| Compound | Symmetry | System | experiment | Theory | Remark | Result |
|---|---|---|---|---|---|---|
| In₄AsP₃ | P4̄3m | - | - | PBE | - | bulk modulus 57 GPa |
| Cs2AgSbI6 | P4/mmm | +1.2% biaxial strain in the (100) plane | - | PBEsol | doubtful | energy relative to the unstrained cell 1.465 meV/atom |
| lithium nitride (Li₃N) | P6/mmm | (0001) biaxial strain, ε∥ = +1%, ε⊥ = 0 | unstrained Li3N (P6/mmm): band gap = 2.2 eV (300 K) | GW (G0W0 from PBEsol) | - | theoretical band gap 1.82 eV |
| BaFeSn₂O₆ | P4/mmm | - | - | MACE-MPA-0 (machine-learned potential) | without LO-TO splitting | highest zone-center phonon 832 cm⁻¹ |